* LuAgMo2O8 [P-3m1], at 5 GPa: HSE06 unit-cell edge length a 5.844 Å, c lattice constant 6.292 Å, ρ 5.378 g/cm³, ⟨dNN⟩ 1.836 Å, shortest Ag–neighbor distance in the first coordination shell 2.481 Å, largest Ag–ligand distance in the first coordination shell 2.481 Å
* Sc2BiSbO8 [Cmmm, no. 65]: r2SCAN+rVV10 volume 12.4 Å³ per atom